Computed values

r²SCAN predicts that the (110) surface of Au7Ag2In2 (space group C2/m) (6.2 Å film) (remark: doubtful: the cells may differ in a second way, such as a distortion that only some of them made, so their differences needn't come from the stated change) has a DOS within ~0.2 eV of EF of 0.342 states/eV per atom.
rev-vdW-DF2 predicts that a neutral Sn vacancy (6-fold site) in Pd2AuSn4 (space group R-3m) (28-atom cell) has a DOS within ~0.4 eV of EF of 0.381 states/eV per atom.
GGA-PBEsol gives Zr₆TiBi₂ (space group P6̄2m) an elastic stiffness constant C33 of 122.0 GPa, an elastic stiffness constant C44 of 65.59 GPa and a polycrystalline Poisson's ratio ν (Hill average) of 0.314.
mBEEF predicts that Sn at the Sb position (SnSb) (site 1 of 3) in In₅GaP₃Sb₃ (space group P3m1) (1 in every 9 substituted) (remark: doubtful: the moment doesn't fit the electron count, so bands are partly filled on this k-mesh) has a calculated HOMO-LUMO gap of 0.000 eV.
GGA-PBEsol predicts that RuNi₂Cu₂ (space group R3̄m) has an a-axis lattice constant of 2.551 Å, a unit-cell edge length c of 30.55 Å, a theoretical density of 9.996 g/cm³, an average nearest-neighbour interatomic distance of 2.500 Å and a minimum nearest-neighbour distance of 2.492 Å.
HSE gives a (100) slab of Cs₃Rb₂I₅ (space group C2/m) (film 22.9 angstroms in thickness) an electron affinity χ of 1.66 eV.
r²SCAN gives ZrCu₆Ga₆ (space group C2/m) an a-axis lattice constant of 9.929 Å, a cell length b of 8.287 Å and a unit-cell edge length c of 5.129 Å.
HSEsol gives Y3Zn2Al3 (space group Cmcm) a DOS within ~0.4 eV of EF of 0.540 states/eV per atom.
r²SCAN gives a neutral In vacancy in Mg4In2N (space group I41/amd) (28-atom cell, from the pure elements) a ΔEf of 1.43 eV.
SCAN gives a (110) slab of BeCdSe₂ (space group I4̄2d) (film 4.0 angstroms in thickness) a calculated bandgap of 3.06 eV.
r²SCAN predicts that LiMg2InSe4 (space group Ama2) has an E_f of -1.25 eV atom⁻¹.
r²SCAN gives Ta4ZnGaC2 (space group P-6m2) a DOS within ~0.2 eV of EF of 0.338 states/eV per atom.